| Crystal | Case | Functional | Remark | Thermodynamic threshold energy at 0 K [eV] |
|---|---|---|---|---|
| gas-phase dissociative electron attachment e⁻ + InBr3(OMe2) → InBr2(OMe2)⁻ + Br | - | ωB97M-V//ωB97X-D3(BJ) | not checked against measurements | 0.49 |
| gas-phase ion-pair formation e⁻ + SiH2Et2 → SiH2Et⁻ + C2H5⁺ + e⁻ | - | B2GP-PLYP-D3(BJ)//ωB97X-D3(BJ) | not checked against measurements | 10.57 |
| electron-impact ion-pair formation from gas-phase Se(SH) giving Se⁺ + SH⁻ | - | r2SCAN-D4//ωB97X-D3(BJ) | not checked against measurements | 10.43 |
| gas-phase dissociative electron attachment e⁻ + SeMe(SiH3) → Se(SiH3)⁻ + CH3 | - | ωB97M-V//ωB97X-D3(BJ) | not checked against measurements | 0.02 |
| dissociative ionization of gaseous W(CF3)Cl5 into W(CF3)Cl4 + Cl⁺ + 2 e⁻ by electron impact | - | B2GP-PLYP-D3(BJ)//ωB97X-D3(BJ) | not checked against measurements | 15.25 |
| gas-phase dissociative electron attachment e⁻ + InMe2(tBu) → InMe(tBu)⁻ + CH3 | - | B2GP-PLYP-D3(BJ)//ωB97X-D3(BJ) | not checked against measurements | 1.21 |
| the gas-phase dissociative ionization e⁻ + SnCp → Sn + Cp⁺ + 2 e⁻ | - | ωB97M-V//ωB97X-D3(BJ) | not checked against measurements; an atom's spin-orbit lowering may be too small | 10.64 |
| gas-phase dissociative ionization e⁻ + n-C3F7I → C2F5 + CF2I⁺ + 2 e⁻ | parent molecule: heptafluoro-1-iodopropane | ωB97M-V//ωB97X-D3(BJ) | - | 11.76 |
| reaction YCl3(NH3)(g) + e⁻ → YCl3(g) + NH3⁺(g) + 2e⁻ | - | ωB97M-V//ωB97X-D3(BJ) | not checked against measurements | 11.58 |
| the gas-phase ion-pair formation e⁻ + Sn(tBu)(NMe2) → Sn(tBu)⁺ + NMe2⁻ + e⁻ | - | PBE0-D3(BJ)//ωB97X-D3(BJ) | not checked against measurements | 8.62 |
| the gas-phase dissociative electron attachment e⁻ + VI2 → VI + I⁻ | - | B2GP-PLYP-D3(BJ)//ωB97X-D3(BJ) | not checked against measurements | 0.48 |
| gas-phase dissociative ionization e⁻ + Al(NEtMe)3 → Al(NEtMe)2 + NEtMe⁺ (rearranged) + 2 e⁻ | - | ωB97M-V//ωB97X-D3(BJ) | not checked against measurements | 9.23 |
| process e⁻ + Rh(CO)4 → Rh(CO)3⁻ + CO (DEA, gas phase) | - | ωB97M-V//ωB97X-D3(BJ) | not checked against measurements | -1.33 |
| dissociative ionization of gaseous WCl6 into WCl5 + Cl⁺ + 2 e⁻ by electron impact | - | r2SCAN-D4//ωB97X-D3(BJ) | not checked against measurements | 15.48 |
| gas-phase dissociative ionization e⁻ + Zr(OEt)3 → Zr(OEt)2 + OEt⁺ (rearranged) + 2 e⁻ | - | PBE0-D3(BJ)//ωB97X-D3(BJ) | not checked against measurements; a ground state's spin is unsure | 11.43 |
| reaction SnF4(NH3)(g) + e⁻ → SnF4(g) + NH3⁺(g) + 2e⁻ | - | B2GP-PLYP-D3(BJ)//ωB97X-D3(BJ) | not checked against measurements | 11.23 |